First-principles data

- LiCaCoH6 (F-43m), (110) surface, 9.4 Å film: LDA VBM depth below vacuum 4.98 eV
- (010)-oriented ordered Hg0.5Zn0.5S surface (Pna21), 7.9 Å film: r²SCAN VBM depth below vacuum 6.20 eV
- (11-20)-oriented GaHgSbTe surface (R3m), 6.6 Å film: r²SCAN VBM depth below vacuum 5.08 eV
- (11-20)-oriented Cd3BeS2Te2 surface (R3m), 4.2 Å film: HSE12 VBM depth below vacuum 6.54 eV
- KCaBiI6 (P312), (11-20) surface, 3.9 Å film: PBEsol VBM depth below vacuum 6.08 eV
- Tl2ZrBr6, (001) film, about 12 Å thick (on the ordered crystal's own axes): HSE06 VBM depth below vacuum 7.14 eV
- (100)-oriented BiKO2 surface (C2/c), 15.9 Å film: r²SCAN VBM depth below vacuum 5.45 eV
- (001)-oriented SrP2 surface (P21/c), 5.9 Å film: r²SCAN VBM depth below vacuum 3.79 eV
- K3OBr (P4/mbm), (101) surface, 10.6 Å film: HSE06 VBM depth below vacuum 2.26 eV
- ordered Hf0.6Zr0.4S1.8Te0.2 (Cm), free-standing 2D crystal, 2 layers: rev-vdW-DF2 (remark: doubtful) VBM depth below vacuum 5.52 eV
- (010)-oriented SnPb2MgSe4 surface (C2/m), 10.4 Å film: WC VBM depth below vacuum 4.38 eV
- (010)-oriented Sr6S5Se surface (C2/m), 12.7 Å film: r2SCAN+rVV10 VBM depth below vacuum 4.24 eV
- HgZn4S3Te2 (R3m), (11-20) surface, 8.1 Å film: OFR2 VBM depth below vacuum 5.55 eV
- (11-20)-oriented ordered ZnSe0.6Te0.4 surface (R3m), 4.1 Å film: vdW-DF VBM depth below vacuum 5.63 eV
- (010)-oriented InRbP surface (C2/m), 4.2 Å film: r2SCAN+rVV10+SOC VBM depth below vacuum 2.25 eV
- (11-20)-oriented CaSb surface (R3m), 4.8 Å film: HSE06 VBM depth below vacuum 4.06 eV
- Sn2Ge3SeTe4 (Imm2), (100) surface, 8.4 Å film: r²SCAN VBM depth below vacuum 4.60 eV
- (11-20)-oriented In5NP2Sb2 surface (R3m), 6.3 Å film: PBEsol (remark: doubtful: the cells may differ in a second way, such as a distortion that only some of them made, so their differences needn't come from the stated change) VBM depth below vacuum 4.93 eV
- dichlorodioxomolybdenum(VI), F substituting for O (F_O) (site 2 of 2) in a sheet, 1 in 8: PBEsol VBM depth below vacuum 6.24 eV
- (100)-oriented CdCaBaAs2 surface (Cmc21), 8.8 Å film: LDA VBM depth below vacuum 4.01 eV
- (10-11)-oriented hexalithium uranate surface (R-3m), 5.2 Å film: HSEsol VBM depth below vacuum 5.73 eV
- ordered GaSe0.75S0.25 (Cm), free-standing 2D crystal, 2 layers: HSE06@PBE (remark: doubtful) VBM depth below vacuum 6.10 eV
- (110)-oriented cupric molybdate surface (Cmcm), 9.6 Å film: r2SCAN+rVV10 VBM depth below vacuum 5.38 eV
- (100)-oriented ordered Ga0.2Al0.8Sb surface (I-4m2), 4.4 Å film: r²SCAN VBM depth below vacuum 5.32 eV
- (110)-oriented SnCa3Se4 surface (P4/mmm), 14.7 Å film: HSE06 VBM depth below vacuum 4.03 eV
- (11-20)-oriented ordered Hg0.4Zn0.6Te surface (R3m), 8.8 Å film: PBEsol VBM depth below vacuum 5.09 eV
- palladium(IV) fluoride (Cmce), free-standing 2D crystal, 3 layers: HISS VBM depth below vacuum 11.77 eV
- CuGa2AsSe2 (Cmc21), (100) surface, 11.9 Å film: r²SCAN VBM depth below vacuum 4.69 eV
- ordered GeS0.5Se0.5, neutral Se vacancy defect (Vac_Se) in a sheet, 32-atom cell: PBEsol VBM depth below vacuum 4.49 eV
- (10-10)-oriented CuAgF6 surface (R-3), 6.1 Å film: r²SCAN VBM depth below vacuum 9.14 eV
- (11-20)-oriented FeRaLiF6 surface (P312), 8.0 Å film: r²SCAN VBM depth below vacuum 7.20 eV
- (11-20)-oriented AlSrSiH surface (P3m1), 12.6 Å film: HLE17 VBM depth below vacuum 4.77 eV